First-principles data

DFT-r2SCAN gives an O atom (bonded to 1 In, 2 Ga and 1 Zn; 3.45 Å from the defect) at interstitial H (charge +1; as a hydroxyl; nearest metals Zn at 2.2 Å, Zn at 2.4 Å, Zn at 2.7 Å, In at 2.7 Å and In at 2.9 Å) in amorphous InGaZnO₄ (a-InGaZnO₄) (remark: not checked against measurements; a learned potential made the glass; without the cell's charged background, about 0.2 eV higher per unit of positive charge; with the core hole its sign may differ) an initial-state oxygen 1s core-electron binding energy minus its mean value in the film without defects of 0.48 eV and an O 1s BE shift (initial state only, same atom, defective minus pristine) of 0.10 eV.